First-principles data

| formula | method | remark | BDE_298 [kJ/mol] | ΔG (298 K, 1 bar) [kJ/mol] | ΔG (500 K, 1 bar) [kJ/mol] | ΔG (700 K, 1 bar) [kJ/mol] |
|---|---|---|---|---|---|---|
| gas-phase reaction Hf(NMe2)4 → Hf(NMe2)3 + NMe2 | ωB97M-V//PBE0-D3(BJ) | not checked against measurements | 394.5 | 340 | 302 | 264 |